Computed values

| compound | space group | system | method | remark | work function [eV] |
|---|---|---|---|---|---|
| IrInO4 | P21/c | (001) surface, 13.1 Å film | TASK | - | 5.52 |
| Rh-Ni-Ga compound Rh3NiGa2 | P4/mmm | (110) face, 6.3 Å thick layer | HSE06 | - | 4.63 |
| ZrNb2VN4 | Imm2 | (100) surface, 7.4 Å film | optPBE-vdW | - | 3.99 |
| Pt-Ni compound PtNi2 | - | slab cut parallel to the (010) plane, approximately 11 Å thick, with Co on the outermost Ni sites | r2SCAN | - | 5.04 |
| AgCu4Zn5 | P4/mmm | (110) surface, 8.1 Å film | HSE06 | - | 4.42 |
| Rb2RuI6 | Fm-3m | (111) surface, 12.7 Å film | PBEsol | - | 5.28 |
| titanium nickel gallium nitride (Ti4NiGaN2) | P-6m2 | (11-20) face, 7.4 Å thick layer | BEEF-vdW | - | 3.49 |
| Mo-Co compound MoCo5 | P-62m | (10-10) face, 3.8 Å thick layer | HSEsol | doubtful | 4.11 |